First-principles data

GaNNb3 (space group Cmcm)
functional: r2SCAN
C44: 77.1 GPa
C55: 113 GPa
C66: 162 GPa